{"compound": "tetragonal GaMn3", "method": "PBE", "volume [Å³/atom]": 13}
{"compound": "HgCuKC3N3", "space_group": "Cm", "method": "the learned potential PET-MAD, at its own relaxed structure and not DFT's", "equilibrium volume predicted by a machine-learned interatomic potential [Å³/atom]": 20.31, "E_f (MLIP energies, MLIP-relaxed geometries) [eV per atom]": 0.167, "formation energy with respect to competing phases, with relaxations and energies from the same ML interatomic potential [meV atom⁻¹]": 337}
{"compound": "Ba2LiNaF6", "space_group": "R-3", "method": "r²SCAN", "ρ_calc [g/cm³]": 5.02, "energy relative to competing phases [meV atom⁻¹]": 40, "cohesion energy [eV per atom]": 4.90}
{"compound": "RbInH2", "space_group": "I4/m", "method": "HSE06", "theoretical VBM–CBM gap [eV]": 2.0}
{"compound": "Fe2La2SrO7", "space_group": "P42/mnm", "method": "r²SCAN+U", "ρ_calc [g/cm³]": 6.19, "energy relative to competing phases [meV atom⁻¹]": -6}
{"compound": "Al2Ga3As5", "space_group": "Imm2", "method": "r²SCAN", "volume [Å³/atom]": 23}
{"compound": "NiO(OH)", "space_group": "Cm", "method": "r²SCAN+U+rVV10", "volume [Å³/atom]": 8}
{"compound": "ZnBe2MoN4", "space_group": "I-4", "method": "r²SCAN", "volume [Å³/atom]": 10}
{"compound": "MoAgRb2I6", "space_group": "Fm-3m", "method": "HSE06", "net magnetic moment μ [μ_B/atom]": 0.0}
{"compound": "Li8Sb2Se", "space_group": "I4/mmm", "method": "r²SCAN+rVV10", "volume [Å³/atom]": 18}
{"compound": "TiZrLi4O6", "space_group": "P2/c", "method": "r²SCAN", "theoretical minimum direct energy gap [eV]": 3.22}
{"compound": "Bi2CaS4", "space_group": "R-3m", "method": "r²SCAN+rVV10", "net magnetic moment μ [μ_B/atom]": 0.0}
{"compound": "LiCsTe", "space_group": "P4/nmm", "method": "r²SCANh", "volume [Å³/atom]": 35}
{"compound": "VNaCs2F6", "space_group": "R-3m", "method": "r²SCAN", "maximum on-site magnetic moment [μ_B]": 1.54, "spontaneous magnetization [T]": 0.00}
{"compound": "CoF3", "space_group": "Immm", "method": "r²SCAN+U", "theoretical minimum direct energy gap [eV]": 2.21}
{"compound": "manganese thiochromite (MnCr2S4)", "space_group": "P63mc", "measured": "MnCr2S4 (spinel, Fd-3m): saturation moment per atom 0.181 μB (4.2 K, at 10 kOe)", "method": "HSE06", "net magnetic moment μ [μ_B/atom]": 0.9}
{"compound": "calcium bromide chloride (CaBrCl)", "space_group": "P2/m", "method": "PBE", "ρ_calc [g/cm³]": 2.45, "energy relative to competing phases [meV atom⁻¹]": 5, "cohesion energy [eV per atom]": 3.83}
{"compound": "clinopyroxene zinc metasilicate", "measured": "formation enthalpy -1262 kJ/mol (monoclinic, 298 K)", "method": "r²SCAN", "formation energy from the elements [eV per atom]": -2.5}
{"compound": "MgAc2PbO6", "space_group": "P21/c", "method": "r²SCAN", "formation energy from the elements [eV per atom]": -2.8}
{"compound": "manganese tetrafluoride (MnF4)", "space_group": "I41md", "measured": "MnF4 (phase not stated): formation enthalpy -1108 kJ/mol, or -2.297 eV/atom (298 K)", "method": "r²SCAN+U", "formation energy from the elements [eV per atom]": -2.4}
{"compound": "Cs2PbF6", "space_group": "P-3m1", "method": "r²SCAN", "net magnetic moment μ [μ_B/atom]": 0.0}
{"compound": "RuScB4", "space_group": "Cmmm", "method": "PBE", "ρ_calc [g/cm³]": 5.53, "energy relative to competing phases [meV atom⁻¹]": -58, "cohesion energy [eV per atom]": 6.60, "DOS at the Fermi level [per eV per atom]": 0.22}
{"compound": "ReRuO4", "space_group": "C2/m", "method": "r²SCAN", "formation energy from the elements [eV per atom]": -1.4}
{"compound": "lutetium chloride (LuCl3)", "space_group": "C2/m", "measured": "formation enthalpy -227.9 kcal/mol (298 K)", "method": "r²SCAN", "formation energy from the elements [eV per atom]": -2.6}